DFT results

Within HISS, Pb6S2SeTe3 (No. 12) is found to have a theoretical minimum vertical band gap of 1.171 eV.
Within GGA-PBEsol, a (100)-oriented surface of ZnCd2SeTe2 (No. 36) (thickness t = 6.6 Å) is found to have a theoretical minimum vertical band gap of 1.712 eV.